Computed values

r2SCAN ΔSCF predicts that a Zn atom (neighbours O at 1.92, 1.94 and 2.22 Å; H at 1.62 Å; nearest metal Ga at 3.29 Å; 1.62 Å from the defect) at interstitial H (charge -1; as H on metal; nearest metals Zn at 1.6 Å, Ga at 1.8 Å, In at 3.0 Å, In at 3.2 Å and Zn at 3.3 Å) in amorphous In-Ga-Zn oxide (In:Ga:Zn = 2:1:1) (remark: not checked against measurements; a learned potential made the glass; usually not the lowest form at this charge; without the cell's charged background, about 0.2 eV higher per unit of positive charge) has a Zn 2p chemical shift in binding energy, referenced to the average of all Zn sites in the defect-free film of -0.09 eV. r2SCAN predicts that an O atom (bonded to 1 In and 3 Zn; 2.53 Å from the defect) at interstitial H (charge -1; as H on metal; nearest metals Zn at 1.6 Å, Zn at 1.8 Å, In at 2.2 Å, Zn at 2.6 Å and Zn at 3.4 Å) in amorphous In-Zn oxide (In:Zn = 1:3) (remark: not checked against measurements; a learned potential made the glass; usually not the lowest form at this charge; includes a lasting rearrangement of the glass; without the cell's charged background, about 0.2 eV higher per unit of positive charge; with the core hole its sign may differ) has an O 1s binding energy shift in the initial-state approximation, relative to the O mean in the pristine film of -0.17 eV and a ΔE_B(O 1s, initial state) with respect to the same site in the defect-free cell of -0.06 eV. transition-state theory on rev-vdW-DF2//r2SCAN+rVV10 predicts that MoOCl4 adsorbed on a full inhibitor layer of butanethiol (bound by BuSH → C4H9* + S* + ½ H2; 2.7 per nm²), less one molecule per cell, on W(110) (clean surface) (surface cell area 1.48 nm²) (remark: not checked against measurements; with estimated vibrations) has an Arrhenius activation energy E_a,des for desorption of the intact molecule, T = 400 °C of 4.48 eV, a log10 of the rate constant for non-dissociative desorption in s⁻¹ at 250 °C of -25.2, a log10 of the rate constant for non-dissociative desorption in s⁻¹ at 400 °C of -15.5 and a log10 of the rate constant for non-dissociative desorption in s⁻¹ at 550 °C of -9.5. r2SCAN predicts that an O atom (neighbours Ga at 1.85 Å (which has 3 O), Ga at 1.87 Å (5 O), Zn at 1.90 Å (4 O); 2.91 Å from the defect) at interstitial H (charge -1; as H on metal; nearest metals Ga at 1.5 Å, In at 3.0 Å, Ga at 3.2 Å, Ga at 3.4 Å and Ga at 3.5 Å) in low-density a-InGaZnO4 (ρ = 4.75 g/cm³) (remark: such values missed their lab check; a learned potential made the glass; usually not the lowest form at this charge) has a C_Q (e²qQ/h) of ¹⁷O of 6.14 MHz and an EFG asymmetry parameter η of 0.22. HSE06 on r2SCAN geometries gives an O atom (bonded to 1 In and 2 Ga at 1.83 to 2.27 Å) in amorphous multicomponent oxide with In, Ga and Zn cations in a mole ratio of 2:2:1 (non-defective cell, melt-quench realization 8) (remark: such values missed their lab check; a learned potential made the glass) a C_Q (e²qQ/h) of ¹⁷O of 5.03 MHz. PBEsol predicts that the band of the O-H stretch of weakly hydrogen-bonded OH bonded to Si (3 modes per cell) at the reacting site after the step O-H* + HfCl4 → O-HfCl3* + HCl on a-SiO2 with 4.1 surface OH sites per nm² (1.5 nm² surface cell) (remark: not checked against measurements; one small patch, and a learned potential made the glass; the product may have lower forms; rough, from few k-points) has an integrated IR absorption intensity per cell, summed over both in-plane polarisations of 970 km/mol. PBE0-D3(BJ)//ωB97X-D3(BJ) gives the gas-phase abstraction AlH(CH3)2 + Cl → AlH(CH2)(CH3) + HCl (remark: the same calculation in ωB97M-V missed its lab check on activation energies; the saddle lies below the separated products) a ΔH‡ (298 K, doublet path, vs. separated reactants) of -52.2 kJ mol⁻¹. PBEsol predicts that LaTiGe3 (P6_3/mmc) (geometry optimized at the r²SCAN level) has a specific Sharvin conductance, (0001) plane of 0.235 ×10¹⁵ S/m², a specific Sharvin conductance, (10-10) plane of 0.211 ×10¹⁵ S/m², a specific Sharvin conductance, (11-20) plane of 0.214 ×10¹⁵ S/m² and a specific Sharvin conductance, (10-11) plane of 0.213 ×10¹⁵ S/m².